Calculated properties

rev-vdW-DF2 predicts that *RuO₄ → *RuO₃ + *O on NH*-precovered Ru(0001), 7.9 NH* nm⁻² (in-plane cell area 1.02 nm²) (remark: the layer rearranges into a higher form than its reference, and a lower one may exist) has a Ru-O distance in the transition state (breaking bond) of 2.34 Å, a magnitude of the transition state's imaginary frequency (rigid slab) of 51 cm-1, a net Bader charge on the adsorbate in the transition state of -1.90 e and a zero-point correction to the forward barrier of -0.02 eV.